GW (G0W0 from HSE06) predicts that NaHBrI in Pm has a theoretical E_gap of 6.02 eV.

HSE06+D3(BJ) gives PtSSe in P3m1 (at a pressure of 6 GPa) a theoretical E_gap of 0.00 eV.

DFT-HSE06 predicts that Ca2SbBr in R-3m (lattice parameters set to Sr2SbBr values) has a theoretical E_gap of 1.75 eV.

DFT-HSE06 gives CaZn2Si in R-3m a theoretical E_gap of 0.00 eV.